DFT results

We ran HSE06, intrinsic part, bands filled at 300 K on PdY$_{2}$Sb$_{2}$ [P-4m2] and found that its σ$_{SH}$ (HSE06) is 139 ħ/e S/cm and its HSE06 spin Hall conductivity with spin polarization parallel to the spin current is 19 ħ/e S/cm.

When orthorhombic BeSiN2 [Pna21] is calculated with DFT-r2SCAN (remark: without LO-TO splitting), the ω$_{max}$(Γ) is 953 cm-1.

When the (411) facet of γ-Sn$_{2}$Bi$_{2}$O$_{7}$ is calculated with DFT-r2SCAN, the workfunction is 5.8 eV.

We ran r²SCAN+rVV10 on InZnAsTe [R3m] and found that its crystal density is 5.64 g/cc, its energy relative to competing phases is 10 meV/atom and its cohesive energy per atom is 2.91 eV/atom.

We ran r²SCAN+rVV10 on Mg2Cd2Te3Se [Cm] (temperature: 300) and found that its phonon thermal conductivity along the c axis at 300 K from r2SCAN Boltzmann transport calculations is 4.02 W/mK.

We ran DFT-r2SCAN on GaNdO$_{3}$ [Pnma] (temperature: 300, carriers: electrons, doping: 19) and found that its AMSET electron mobility along the second-best axis at 300 K is 79 cm2/V·s, its fraction of electron scattering due to polar phonons in the pure crystal at 300 K is 89 %, its electron POP scattering rate at 300 K (undoped crystal) is 37.8 per ps, its AMSET carrier mobility at an n-type doping level of 10¹⁹ cm⁻³ and T = 300 K is 85 cm2/V·s, its electrical conductivity at an electron concentration of 10¹⁹ cm⁻³ and 300 K (AMSET) is 136 S/cm and its n-type PF_max at 300 K (AMSET, best axis) is 4.2 μW/(cm K²).

When Al$_{3}$O$_{3}$N [R-3m] is calculated with DFT-HSE06, the calculated E$_{g}$ (direct) is 5.86 eV.

We ran DFT-HSE06 on TiZn$_{2}$ON$_{2}$ [Cmc2$_{1}$] and found that its hole Fermi surface complexity factor (HSE06) is 2.0, its smallest principal hole effective mass (HSE06) is 0.87 mₑ, its HSE06 hole effective mass along the heaviest direction is 6.61 mₑ, its smallest HSE06-calculated vertical energy distance from the hole band to the next band near the VB edge is 0.25 eV, its assured HSE06 complexity factor for holes is 2.0 and its assured hole density-of-states effective mass (HSE06) is 2.43 mₑ.